Calculated properties

| Compound | Space group | System | Theory | Result |
|---|---|---|---|---|
| VMo₄Si₃ | I4/mcm | (101)-oriented surface, film thickness 8.6 Å | DFT (PBEsol) | E_surf 2.7 J/m² |
| ZrPd₂Si₂ | I4/mmm | arsenic substituting for silicon, substitution level 1/10 | DFT (r2SCAN) | substitutional energy 0.6 eV |
| Cs₂AuH₅ | I4mm | - | DFT (PBEsol) | K0 12 GPa |
| YZrCo2 | P4/mmm | W substituting for Zr, 1 in 8 | DFT (r2SCAN) | lattice parameter a 3.256 Å; c 6.653 Å; mean dopant-site bond length (CN = 8) 2.609 Å; volume change per atom -1.234 % |
| LiLuTe₂ | R3̄m | - | hybrid DFT (HSE06) | calculated energy band gap 1.7 eV |
| Sn₄S₃Se₄Te | R3m | neutral antisite tellurium on the tin sublattice (next to 3 S and 3 Se), vs. pure elements, 24 atoms/cell | DFT (PBEsol) | E_f 1.2 eV |
| Mg3Ru | I4/mmm | (100) surface, 4.1 Å film | HISS | calculated energy band gap 0.0 eV |
| FrMnSb | P4/nmm | neutral interstitial francium, 24-atom supercell | DFT (PBEsol) | net spin magnetic moment per cell 0.997 μ_B; maximum spin magnetic moment on a single atom 3.863 μ_B |